When Ga<sub>2</sub>AlBP<sub>3</sub>Sb (space group P3m1) (-0.75% isotropic strain within the (0001) plane) is calculated with DFT-HSE06, the calculated band gap E<sub>g</sub> is 0.00 eV.

When Pd<sub>7</sub>Cd (space group Fm-3m) ((110) in-plane biaxial strain of +2.4%, no out-of-plane cell relaxation) is calculated with HISS, the calculated band gap E<sub>g</sub> is 0.00 eV.

We ran DFT (LDA) on W<sub>5</sub>Al<sub>2</sub>C<sub>3</sub> (space group R-3m) and found that its calculated band gap E<sub>g</sub> is 0.00 eV.

We ran WC on RuPtNi<sub>4</sub>Si<sub>6</sub> (space group Pmm2) and found that its calculated band gap E<sub>g</sub> is 0.00 eV.

When CrPSiO (space group Pmc2<sub>1</sub>) (90° spiral spin structure) is calculated with DFT-HSE06, the calculated band gap E<sub>g</sub> is 0.00 eV.

We ran PBEsol+DMFT on AgCuCl<sub>6</sub> (space group R-3) (at 4.5 GPa) and found that its calculated band gap E<sub>g</sub> is 0.42 eV.

We ran DFT-PBEsol on In2GaN3 (space group Immm) and found that its calculated band gap E<sub>g</sub> is 0.32 eV.

We ran DFT-PBEsol on stannite Cu<sub>2</sub>ZnGeSe<sub>4</sub> (space group I-42m) (+0.75% isotropic strain within the (110) plane) and found that its calculated band gap E<sub>g</sub> is 0.00 eV. When unstrained Cu2ZnGeSe4 (tetragonal) is measured, the band gap is 1.63 eV.

We ran DFT-HSE06 on Mo2O2ICl7 (space group P1) and found that its calculated band gap E<sub>g</sub> is 1.26 eV.

When In<sub>2</sub>Al<sub>5</sub>P<sub>5</sub>Sb<sub>2</sub> (space group R3m) (ε = +3% along [11-20], all other strain components zero) is calculated with DFT-PBEsol (remark: doubtful: the gap is so narrow that the bands may be crossed or inverted), the calculated band gap E<sub>g</sub> is 0.07 eV.

When alpha-Zn<sub>3</sub>P<sub>2</sub> (space group P4<sub>2</sub>/nmc) (+1.2% strain applied along the [001] axis) is calculated with mBJ, the calculated band gap E<sub>g</sub> is 1.35 eV. Measurements on unstrained Zn3P2 (P42/nmc) find a band gap of 1.5 eV.

We ran r²SCAN-L on Sc<sub>5</sub>PSe<sub>4</sub> (space group I4/m) (-0.8% strain applied along the [100] axis) and found that its calculated band gap E<sub>g</sub> is 0.00 eV.

When CoAl6Ge2 (space group P-6) is calculated with M06-SX, the calculated band gap E<sub>g</sub> is 0.00 eV.

We ran MS-PBEl on rutile VO2 (space group P42/mnm) (spins parallel) and found that its calculated band gap E<sub>g</sub> is 0.00 eV. Experiment gives VO2 (monoclinic M1, P21/c) an optical gap of 0.6 eV (insulating phase).

We ran M11 on Ru<sub>2</sub>Ge<sub>3</sub> (space group R-3c) (remark: doubtful) and found that its calculated band gap E<sub>g</sub> is 5.20 eV. Experiment gives Ru2Ge3 (tetragonal (high-temperature), P-4c2) a band gap of 0.34 eV (high-temperature phase, from resistivity, resistivity vs temperature).

We ran HSE12 on ordered Mg<sub>0.25</sub>Hg<sub>0.5</sub>Zn<sub>0.25</sub>Te (space group P-4m2) and found that its calculated band gap E<sub>g</sub> is 1.44 eV.

We ran HSE12 on ZrTi<sub>2</sub>SeS<sub>5</sub> (space group Cm) and found that its calculated band gap E<sub>g</sub> is 1.17 eV.

We ran DFT (LDA) on ordered Tl<sub>2</sub>S<sub>0.5</sub>Se<sub>0.5</sub> (space group C2/m) and found that its calculated band gap E<sub>g</sub> is 0.00 eV.

We ran TPSS on Cu3Au-type TiIr<sub>3</sub> (at 4 GPa) and found that its calculated band gap E<sub>g</sub> is 0.00 eV.

We ran DFT-r2SCAN on Ag<sub>3</sub>InGa<sub>2</sub>Se<sub>6</sub> (space group C2/m) (+3% strain applied along the [100] axis) and found that its calculated band gap E<sub>g</sub> is 0.00 eV.

When Bi<sub>2</sub>Si<sub>2</sub>O<sub>7</sub> (space group C2/m) (+1% isotropic strain within the (001) plane) is calculated with evGW0@r²SCAN, the calculated band gap E<sub>g</sub> is 3.91 eV.

When ScFeSb (space group P6<sub>3</sub>mc) (ferromagnetically ordered) is calculated with DFT-HSE06, the calculated band gap E<sub>g</sub> is 0.00 eV.

When Sc<sub>3</sub>Ga<sub>2</sub>Al<sub>3</sub>P<sub>8</sub> (space group Cmm2) is calculated with TPSS, the calculated band gap E<sub>g</sub> is 0.96 eV.

When Ti<sub>2</sub>W<sub>5</sub> (space group Fmmm) (-2.25% isotropic strain within the (001) plane) is calculated with DFT-r2SCAN, the calculated band gap E<sub>g</sub> is 0.00 eV.

When CaLaSe<sub>2</sub> (space group P4/mmm) (+0.75% isotropic strain within the (001) plane) is calculated with DFT-PBEsol, the calculated band gap E<sub>g</sub> is 0.00 eV.

We ran DFT-HSE06 on Li<sub>4</sub>HF<sub>3</sub> (space group Pm-3m) and found that its calculated band gap E<sub>g</sub> is 8.63 eV.

We ran DFT-HSE06 on Pt<sub>6</sub>Cu<sub>2</sub>Zn (space group Fmmm) and found that its calculated band gap E<sub>g</sub> is 0.00 eV.

When Sr4Ga6O12S (space group I-43m) (on the lattice of Sr4Al6O12S) is calculated with DFT-HSE06, the calculated band gap E<sub>g</sub> is 4.19 eV.

We ran DFT-HSE06 on ordered Cs<sub>1.5</sub>Rb<sub>1.5</sub>Bi (space group P3m1) ((0001) in-plane biaxial strain of +1.6%, no out-of-plane cell relaxation) and found that its calculated band gap E<sub>g</sub> is 0.25 eV.

We ran BEEF-vdW on TaW<sub>4</sub>S<sub>9</sub>Te (space group R3m) and found that its calculated band gap E<sub>g</sub> is 0.00 eV.

When NaBaCdSb (space group P4<sub>2</sub>/mmc) is calculated with DFT-HSE06, the calculated band gap E<sub>g</sub> is 0.00 eV.

When Ar (space group Fm-3m) (at 2 GPa) is calculated with DD-RSH-CAM, the calculated band gap E<sub>g</sub> is 14.54 eV. In the lab, Ar (solid, Fm-3m) at ambient pressure shows a band gap of 13.85 eV (exciton series limit, solidified gas, electron energy loss).